Calculated properties

crystal	space group	system	functional	result
NaAuICl	R3m	-	DFT (PBEsol)	lowest optical phonon at the zone centre (negative if imaginary) 49.28 cm⁻¹; mean electronic relative permittivity 3.278; long-wavelength refractive index (mean over directions) 1.810; birefringence (extraordinary less ordinary index) 0.380
LuNiGa	P-6m2	on the lattice of LaNiGa	optB86b-vdW	density of states within about 0.2 eV of the Fermi level 0.793 states/eV per atom; mean Fermi velocity 5.030 10⁵ m/s; largest spin moment on one atom 0.000 μB